First-principles data

| compound | symmetry | case | method | remark | net magnetic moment of the simulation cell (spin only) [Bohr magnetons] | largest local spin magnetic moment μ_spin [Bohr magnetons] |
|---|---|---|---|---|---|---|
| Na2TlFeO4 | P2/m, monoclinic | Sn_Tl, substituted fraction x = 1/4 | PBEsol+U | doubtful | 0.001 | 4.065 |